Calculated properties

With harmonic transition-state theory on rev-vdW-DF2, we obtain for the reaction MoCp(CO)2(NO)* + H* → Mo(CO)2(NO)* + CpH* on Mo(110) precovered with 4.6 H per nm² (supercell area of 1.75 nm²) (remark: this method missed its lab check on clean surfaces' barriers; the barrier may be too high, as the path starts above the reactants' lowest state; the path may rise further; only an estimate, as no saddle converged; may be too fast, as any rise to the separated fragments isn't counted; further bonds break past the saddle) a log10 of the forward rate constant in s⁻¹ (200 °C, per site at unit coverages) of -21.5, a log10 of the forward rate constant in s⁻¹ (300 °C, per site at unit coverages) of -15.0 and a log10 of the forward rate constant in s⁻¹ (400 °C, per site at unit coverages) of -10.4.
Calculations on SiCl₂N(CH₃)₂(ads) → N(CH₃)₂(ads) + SiCl₂(ads) on δ-Ni₂Si(100) with Ni termination, axes b < a < c with harmonic transition-state theory on rev-vdW-DF2 (remark: this method missed its lab check on barriers) yield a log10 of the forward rate constant in s⁻¹ (200 °C) of 2.2, a log10 of the forward rate constant in s⁻¹ (300 °C) of 4.2, a log10 of the forward rate constant in s⁻¹ (400 °C) of 5.6 and a log10 of the backward rate constant in s⁻¹ (300 °C, per site at unit coverages) of 6.7.
Calculations on splitting of Al(C₂H₅)Cl₂* into AlCl₂* and C₂H₅* on Al-terminated γ-TiAl(110) with harmonic transition-state theory on r2SCAN+rVV10//rev-vdW-DF2 (remark: the same calculation in rev-vdW-DF2 missed its lab check on barriers; only an estimate, as no saddle converged; the slab's lower magnetic state isn't used) yield a log10 of the forward rate constant in s⁻¹ (200 °C) of 7.9, a log10 of the forward rate constant in s⁻¹ (300 °C) of 8.6, a log10 of the forward rate constant in s⁻¹ (400 °C) of 9.1, a log10 of the backward rate constant in s⁻¹ (300 °C, per site at unit coverages) of 11.2 and a log10 of the reaction probability per collision from the gas (300 °C) of 0.0.
Calculations on the reaction Ta(N(CH3)2)3(NH2)* + H* → Ta(N(CH3)2)2(NH2)* + HN(CH3)2* on N-terminated ε-TaN(10-11) with harmonic transition-state theory on r2SCAN+rVV10//rev-vdW-DF2 (remark: the same calculation in rev-vdW-DF2 missed its lab check on barriers) yield a log10 of the forward rate constant in s⁻¹ (200 °C, per site at unit coverages) of -10.1, a log10 of the forward rate constant in s⁻¹ (300 °C, per site at unit coverages) of -6.0, a log10 of the forward rate constant in s⁻¹ (400 °C, per site at unit coverages) of -3.1 and a log10 of the backward rate constant in s⁻¹ (300 °C, per site at unit coverages) of -3.7.
Calculations on COOH* → CO* + OH* on Ru(101̄5) with harmonic transition-state theory on optB88-vdW//rev-vdW-DF2 (remark: the same calculation in rev-vdW-DF2 missed its lab check on barriers) yield a log10 of the forward rate constant in s⁻¹ (200 °C) of 10.2, a log10 of the forward rate constant in s⁻¹ (300 °C) of 10.8, a log10 of the forward rate constant in s⁻¹ (400 °C) of 11.2 and a log10 of the backward rate constant in s⁻¹ (300 °C, per site at unit coverages) of 0.2.
With harmonic transition-state theory on rev-vdW-DF2, we obtain for the reaction CH3C* → CH3* + C* on Si-terminated hexagonal MoSi2(10-11) (remark: this method missed its lab check on barriers) a log10 of the forward rate constant in s⁻¹ (200 °C) of -7.3, a log10 of the forward rate constant in s⁻¹ (300 °C) of -3.7, a log10 of the forward rate constant in s⁻¹ (400 °C) of -1.2 and a log10 of the backward rate constant in s⁻¹ (300 °C, per site at unit coverages) of -5.1.
Calculations on the elementary step CH₂OH* → CH₂* + OH* over the Si termination of C49-TiSi₂(021) indexed with a < c < b with harmonic transition-state theory on r2SCAN+rVV10//rev-vdW-DF2 (remark: the same calculation in rev-vdW-DF2 missed its lab check on barriers; the surface itself rearranges) yield a log10 of the forward rate constant in s⁻¹ (200 °C) of 3.9, a log10 of the forward rate constant in s⁻¹ (300 °C) of 5.5, a log10 of the forward rate constant in s⁻¹ (400 °C) of 6.7 and a log10 of the backward rate constant in s⁻¹ (300 °C, per site at unit coverages) of -7.1.
With harmonic transition-state theory on rev-vdW-DF2, we obtain for the dissociation of adsorbed NH₃ to adsorbed NH₂ and H on Rh(111) with 1.9 preadsorbed acetylacetonate ligands per nm² (1.57 nm² cell, acac: acetylacetonate) (remark: this method missed its lab check on clean surfaces' barriers) a log10 of the forward rate constant in s⁻¹ (200 °C) of -0.1, a log10 of the forward rate constant in s⁻¹ (300 °C) of 2.3, a log10 of the forward rate constant in s⁻¹ (400 °C) of 3.9 and a log10 of the backward rate constant in s⁻¹ (300 °C, per site at unit coverages) of 4.4.
Calculations on SiH₃F* → SiH₂F* + H* on the Si-terminated Mo₃Si(110) surface with harmonic transition-state theory on rev-vdW-DF2 (remark: this method missed its lab check on barriers; no saddle was found on the path) yield a log10 of the forward rate constant in s⁻¹ (200 °C) of 9.8, a log10 of the forward rate constant in s⁻¹ (300 °C) of 10.5, a log10 of the forward rate constant in s⁻¹ (400 °C) of 10.9 and a log10 of the reaction probability per collision from the gas (300 °C) of 0.0.
Calculations on the reaction O2* → 2 O* on Ru/Si-terminated CsCl-type RuSi(110) precovered with 13.4 O per nm² (supercell area of 0.97 nm²) with harmonic transition-state theory on RPBE//rev-vdW-DF2 (remark: the surface itself rearranges; the layer rearranges into a higher form than its reference, and a lower one may exist; an adsorbed state may be short-lived; it may split as it lands; the layer has a lower arrangement that the search missed; may include a further rebuilding of the surface; the path may rise further; only an estimate, as no saddle converged) yield a log10 of the forward rate constant in s⁻¹ (200 °C) of 12.4, a log10 of the forward rate constant in s⁻¹ (300 °C) of 12.5 and a log10 of the forward rate constant in s⁻¹ (400 °C) of 12.6.
Calculations on the decomposition of adsorbed Al(N(CH₃)₂)3Cl to adsorbed Al(N(CH₃)₂)2Cl and adsorbed N(CH₃)₂ on RuAl(100) with Al termination with harmonic transition-state theory on RPBE//rev-vdW-DF2 yield a log10 of the forward rate constant in s⁻¹ (200 °C) of 6.8, a log10 of the forward rate constant in s⁻¹ (300 °C) of 7.9, a log10 of the forward rate constant in s⁻¹ (400 °C) of 8.6 and a log10 of the backward rate constant in s⁻¹ (300 °C, per site at unit coverages) of 3.4.
Calculations on the surface reaction Al(CH₃)₂Cl(ads) + TaF₅(ads) → Al(CH₃)₂ClF(ads) + TaF₄(ads) on Al-terminated Al₃Ta(110) with harmonic transition-state theory on rev-vdW-DF2 (remark: this method missed its lab check on barriers; further bonds break past the saddle) yield a log10 of the forward rate constant in s⁻¹ (200 °C, per site at unit coverages) of 9.6, a log10 of the forward rate constant in s⁻¹ (300 °C, per site at unit coverages) of 10.1, a log10 of the forward rate constant in s⁻¹ (400 °C, per site at unit coverages) of 10.5 and a log10 of the backward rate constant in s⁻¹ (300 °C, per site at unit coverages) of 5.3.
Calculations on CH₃NH* dissociation to CH₂NH* + H* on the RhAl(110) surface exposing both Al and Rh with harmonic transition-state theory on RPBE//rev-vdW-DF2 yield a log10 of the forward rate constant in s⁻¹ (200 °C) of 4.0, a log10 of the forward rate constant in s⁻¹ (300 °C) of 5.5, a log10 of the forward rate constant in s⁻¹ (400 °C) of 6.5 and a log10 of the backward rate constant in s⁻¹ (300 °C, per site at unit coverages) of 7.5.
With harmonic transition-state theory on RPBE//rev-vdW-DF2, we obtain for the reaction Al(CH3CH(CH2)CH3)I* → Al(CH3CH(CH2)CH3)* + I* on Al-terminated θ-CuAl2(001) a log10 of the forward rate constant in s⁻¹ (200 °C) of 10.2, a log10 of the forward rate constant in s⁻¹ (300 °C) of 10.7, a log10 of the forward rate constant in s⁻¹ (400 °C) of 11.0 and a log10 of the backward rate constant in s⁻¹ (300 °C, per site at unit coverages) of 11.6.
With harmonic transition-state theory on rev-vdW-DF2, we obtain for the fragmentation of BH₂OCH(CH₂N(CH₃)₂)(CH₃) adsorbed on Ni(111) into the surface species BH₂ and 1-(dimethylamino)propan-2-olate (dmap: 1-dimethylamino-2-propoxide) (remark: this method missed its lab check on barriers) a log10 of the forward rate constant in s⁻¹ (200 °C) of 1.3, a log10 of the forward rate constant in s⁻¹ (300 °C) of 3.4, a log10 of the forward rate constant in s⁻¹ (400 °C) of 4.8, a log10 of the backward rate constant in s⁻¹ (300 °C, per site at unit coverages) of 6.7 and a log10 of the reaction probability per collision from the gas (300 °C) of 0.0.
Calculations on CH₃C(N)NCH₂O* → CH₃C(N)NCHO* + H* on Cu(111) with harmonic transition-state theory on optB88-vdW//rev-vdW-DF2 (remark: the same calculation in rev-vdW-DF2 missed its lab check on barriers) yield a log10 of the forward rate constant in s⁻¹ (200 °C) of 6.2, a log10 of the forward rate constant in s⁻¹ (300 °C) of 7.4, a log10 of the forward rate constant in s⁻¹ (400 °C) of 8.3 and a log10 of the backward rate constant in s⁻¹ (300 °C, per site at unit coverages) of 2.7.